Computed values

With r2SCAN meta-GGA, we obtain for AgCs3F5 [P4/mbm] an EFG tensor eigenvalue V_zz for Ag of 5.27 ×10²¹ V/m² and a η of the EFG at Ag of 0.46.

Calculations on AlPd4Sr4 [P4_2/n] with r2SCAN meta-GGA yield an EFG tensor eigenvalue V_zz for Sr of -6.66 ×10²¹ V/m², a η of the EFG at Sr of 0.28, an unsigned quadrupole coupling constant (QCC) of Sr of 49.1 MHz, a highest zero-field quadrupole resonance frequency of the Sr nuclei of 8.14 MHz, an EFG tensor eigenvalue V_zz for Pd of -6.73 ×10²¹ V/m² and a η of the EFG at Pd of 0.70.